First-principles data

crystal & space group & system & method & remark & result \\
\hline
AlN & P63mc & wurtzite structure, in uniaxial strain normal to (11-20), lateral lattice held & r2SCAN & past the first instability in r2SCAN & stiffness of the softest long-wavelength acoustic mode at a tensile strain of 24% -7.6 GPa \\
gas-phase dissociation Zr(OMe)4(NH3) → Zr(OMe)4 + NH3 & - & - & ωB97M-V//ωB97X-D3(BJ) & not checked against measurements & bond dissociation energy (BDE) at 0 K 0.54 eV \\
gaseous CH3SiH(O)CH3 & - & - & ωB97M-V//ωB97X-D3(BJ) & not checked against measurements & EA (adiabatic) 2.98 eV \\
amorphous InGaZnO4 surface with an OH density of 6.9 nm⁻² & - & reaction O-H* + O-SiH3* → (O)2SiH2* + H2 (later ligand exchange; following O-H* + SiH3(NiPr2) → O-SiH3* + HNiPr2; the grafted Si is bonded to one O of the surface), 1.16 nm² cell & transition-state theory on RPBE//r2SCAN+rVV10 & r2SCAN+rVV10 missed its lab check on barriers; a higher saddle may lie on the way; may be largely strain; one patch of a glass that a learned potential made & log10 of k in 1/s for the activated step at a temperature of 100 °C -6.4; log10 of k in 1/s for the activated step at a temperature of 200 °C -2.7; log10 of k in 1/s for the activated step at a temperature of 300 °C -0.3; log10 of k in 1/s for the activated step at a temperature of 400 °C 1.4 \\
HfCl3⁻ formation through loss of neutral NSi2H6 in DEA to gaseous HfCl3(NSi2H6) & - & - & PBE0-D3(BJ)//ωB97X-D3(BJ) & not checked against measurements & Eth (thermochemical, 0 K) 3.71 eV \\
near-interface dangling-bond defect on a Si atom bonded to three O atoms, in SiO2 on the polar (0001)/(000-1) surfaces of 4H-SiC & - & 4.6 Å into the amorphous SiO2 from interface 1, the Si face, (0001), of 4H-SiC against SiO2, total charge 0, reaction: Si-H + HCl → Si-Cl + H2 & r2SCAN & one path at one site in one model; the products have a lower arrangement; only H's modes are counted; not checked against measurements & ZPE correction to the forward barrier (H) -0.075 eV; ZPE(TS) − ZPE(initial state), D isotope -0.053 eV; zero-point energy correction to the reverse barrier for hydrogen 0.030 eV; zero-point vibrational energy correction to the reverse activation barrier, deuterium isotope 0.021 eV; ZPE correction to the reaction energy (H) -0.105 eV; ΔZPE of reaction for D -0.074 eV \\
H2* → 2 H* on Al/Co-terminated CoAl(110) & - & - & harmonic transition-state theory on optB88-vdW//rev-vdW-DF2 & the same calculation in rev-vdW-DF2 missed its lab check on barriers; it probably has a faster way to split; the saddle is mainly another motion than the bond's breaking & decadic logarithm of the forward rate coefficient in s⁻¹ at 200 °C 10.3; decadic logarithm of the forward rate coefficient in s⁻¹ at 300 °C 10.4; decadic logarithm of the forward rate coefficient in s⁻¹ at 400 °C 10.5; log10(k_rev/s⁻¹) at 300 °C, per site at unit coverages 1.9; base-10 logarithm of the reactive sticking coefficient at 300 °C -1.0 \\
TiSi2(131) surface step SiClF3(ad) → SiClF2(ad) + F(ad) (Strukturbericht C54, Si/Ti-terminated, cell edges a < b < c) & - & - & optB88-vdW//rev-vdW-DF2 & not checked against measurements & reaction energy with each species adsorbed separately -1.75 eV \\
reaction Mo(N(CH3)2)4* → Mo(N(CH3)2)3* + N(CH3)2* on Mo(110) precovered with 4.6 H per nm² & - & 1.75 nm² cell & rev-vdW-DF2 & - & length of the breaking Mo-N bond in the transition state 2.81 Å; modulus of the imaginary harmonic frequency of the transition structure on a rigid slab 76 cm^-1; net Bader charge of the adsorbate at the transition state -0.88 e; ZPE correction to Ea,fwd -0.01 eV \\
amorphous TiO2 & - & reaction Ti-O + HF → Ti-F + H-O of one molecule with one Ti-O bond, at one 1.79 Å bond picked for a low product, with the attacked Ti bonded to 5 O, and the leaving O to 2 Ti at an angle of 138° to the bond & transition-state theory on r2SCAN+rVV10 & not checked against measurements; a learned potential made the glass; other bonds change too; may be several orders of magnitude too high; the search is unsure in glasses with a metal; the attacked bond doesn't fully break; no tunnelling or back reaction & log10 of the rate constant in s⁻¹ from the pre-reaction complex at 25 °C 3.4; log10(r/s⁻¹) for the per-bond rate r at 25 °C and an equilibrium gas pressure of 1 bar 1.8 \\
Rb3Au7 & Cmmm & r2SCAN structure, axes a < c < b & HSE06 + Boltzmann transport with a constant mean free path & the same calculation in r2SCAN missed its lab check; a component's sign depends on the scattering that is assumed; so anisotropic that a polycrystal's value can lie far from the mean & weak-field ordinary Hall coefficient at 295 K with the magnetic field along the a axis 4.15 ×10⁻¹⁰ m³/C; weak-field ordinary Hall coefficient at 295 K with the magnetic field along the b axis -3.00 ×10⁻¹⁰ m³/C; ordinary weak-field Hall coefficient at 295 K with the field along the c axis (negative for electron-like carriers) 2.57 ×10⁻¹⁰ m³/C; ordinary Hall coefficient R0 in the weak-field limit at 295 K, averaged over directions (negative for electron-like carriers) 1.24 ×10⁻¹⁰ m³/C \\
baddeleyite (ZrO2) & - & Zr-site Si (Si(Zr)), in its lowest form at each charge & DD-r2SCAN & not checked against measurements & Ω_rel at q = 0 3.6 Å^3; formation energy sensitivity to equibiaxial tensile strain in the (001) plane for the defect with charge 0, ∂E_form/∂ε 151 meV/%; ∂E_form/∂ε for [100] uniaxial loading with free lateral relaxation, tensile strain positive, charge 0 10 meV/% \\
pseudomorphic Ir film on Pd(100) & - & - & RPBE & the same calculation in r2SCAN+rVV10 missed its lab check on wetting; the program warned about an electronic state; the slab's magnetism may be an artefact & energy change per atom on transferring metal from its unstrained bulk to monolayer 1 (negative when it wets) 0.97 eV; formation energy per atom of monolayer 2 relative to the unstrained bulk metal -0.18 eV; formation energy per atom of monolayer 3 relative to the unstrained bulk metal 0.04 eV; energy per unit area to cover the bare substrate with one monolayer taken from the bulk metal 1.97 J/m²; energy released per atom on forming the first monolayer from free gas-phase atoms (positive if exothermic) 5.56 eV; energy of the substrate-capped first monolayer relative to the uncapped overlayer, per film atom -0.61 eV \\
amorphous SiOCN (hydrogen content 11 at.%, cell composition Si40O40N18C10H14) & - & one CH4 molecule, at one cell's bottleneck, in a ring of 8 Si, 1 C, 2 N and 5 O atoms, centred 2.04 Å from the nearest atom of the undisturbed glass, closest contact H to H 1.89 Å & PBE0-D3(BJ) on r2SCAN+rVV10 geometries & not checked against measurements; the glass is a bond-switching model & permeation barrier (highest point on the lowest-barrier path through the glass, relative to the free gas) 0.51 eV; energy barrier for diffusion along the easiest path through the glass (highest point minus lowest-energy site) 0.85 eV \\
B + Sn system (two neutral atoms in free space) & - & lowest electronic state found, head-on collision, by centre-of-mass energy & scalar-relativistic ωB97M-V & not checked against measurements & minimum internuclear distance at a collision energy of 1 eV 1.643 Å; minimum internuclear distance at a collision energy of 3 eV 1.545 Å; minimum internuclear distance at a collision energy of 10 eV 1.350 Å; minimum internuclear distance at a collision energy of 30 eV 1.106 Å; minimum internuclear distance at a collision energy of 100 eV 0.829 Å; minimum internuclear distance at a collision energy of 300 eV 0.612 Å \\
gas-phase reaction Mg(OEt)2 → MgH(OEt) + MeCHO & - & - & PBE0-D3(BJ) & not checked against measurements; the saddle lies below the separated products & one-step enthalpic barrier at 298 K 129.4 kJ/mol; ΔS^‡ for one step at 298 K, 1 bar 0 J/(mol K) \\
amorphous Ga-Zn oxide (Ga:Zn = 1:5) & - & Zn atom (bonded to 3 O; to 4 O without the defect; 2.53 Å from the defect) at an O vacancy (charge +2; the missing O was bonded to 1 Ga and 2 Zn; nearest metals Zn at 2.0 Å, Ga at 2.0 Å, Zn at 2.5 Å, Zn at 3.2 Å and Ga at 3.2 Å) & r2SCAN & not checked against measurements; a learned potential made the glass; without the cell's charged background, about 0.2 eV higher per unit of positive charge; with the core hole its sign may differ & Zn 1s XPS binding energy shift (initial-state approximation) referenced to the mean of all Zn sites in the defect-free film 1.00 eV; Zn 1s BE shift (initial state only, same atom, defective minus pristine) 1.08 eV \\
anatase TiO2 with 1 Er for Ti and 1 F for O in 8 formula units & - & lowest arrangement found, stress-free, space group Cmm2, the ideal anatase cell's axes a ≤ b & PBEsol on r2SCAN+rVV10 geometries & not checked against measurements & site-averaged aa component of the O Born effective charge tensor -2.85 e; mean Born charge of oxygen in the b direction -3.25 e; average dynamical effective charge of oxygen in the c direction -2.81 e; site-averaged aa component of the F Born effective charge tensor -3.52 e; mean Born charge of fluorine in the b direction -0.87 e; average dynamical effective charge of fluorine in the c direction -0.91 e \\
La-doped wurtzite Ga0.75Sc0.25N with La on 16.7% of cation sites & - & stress-free, one quasi-random Ga28Sc12La8N48 cell, single domain & HSE06 & the same calculation in r2SCAN+rVV10 missed its lab check & piezoelectric charge constant d33 14.3 pm/V; piezoelectric charge constant d31 -6.3 pm/V; piezoelectric charge constant d15 -6.6 pm/V; d33,f of a substrate-clamped film along the c axis 7.76 pm/V \\
clean (110)-oriented palladium surface & - & recoil ejection of Pd from the surface, kick along the outward normal to the Pd atom, which has 7 Pd-Pd bonds to the surface and is outermost, 0.86 nm² cell at 0 K, one trajectory after a recoil of 5.061 eV & r2SCAN molecular dynamics & - & local moment μ_Pd (within atomic spheres, t = 196.98 fs) 0.10 Bohr magnetons; local moment μ_Pd (within atomic spheres, t = 250.98 fs) 0.04 Bohr magnetons \\
Ge–Si scission by OH⁻(aq) in SiGe underneath its native oxide (cluster model: Ge(OSiH3)2(SiH3)-SiH3) & - & 3 further explicit waters, etchant at 1 mol/L, associative path & LC-ωPBE-D3(BJ)/SMD//B3LYP-D4 & this method missed its lab check; no saddle was found, so a constrained structure stands in for it & ΔG of TS2 vs. separated reactants (Ge–Si cleavage, 25 °C) 85.3 kJ/mol \\
SiFCH3 adsorbed on Ni/Si-terminated NiSi(111) & - & - & rev-vdW-DF2 & - & minimum Si(ads)-Si(surf) bond distance 2.37 Å; d(C–H) in the adsorbate 1.10 Å; d(C–Si) in the adsorbate 1.87 Å; d(Si–F) in the adsorbate 1.63 Å \\
Rh & Fm-3m & freestanding (100) thin film (t = 1.14 nm), 6 atomic layers, with 6.9 F atoms/nm² adsorbed in an ordered layer on the top face, 300 K, current along [001] & PBEsol on rescaled r2SCAN geometries & not checked against measurements & G_ball/W 20.9 G₀/nm; ballistic conductance per unit cross-sectional area 1.43 ×10¹⁵ S/m²; ballistic conductance per unit area relative to bulk 0.597; σ/σ_bulk (same constant τ) 0.381; ballistic conductance relative to the clean film along the same crystal direction 0.742 \\
amorphous indium-zinc oxide (1:3 In:Zn) & - & O atom (bonded to 4 Zn at 1.98 to 2.09 Å), defect-free, quenched sample 1 & LAK on r2SCAN geometries & such values missed their lab check; a learned potential made the glass; the sign means little, as η is near 1 & ¹⁷O QCC (C_Q) -1.56 MHz \\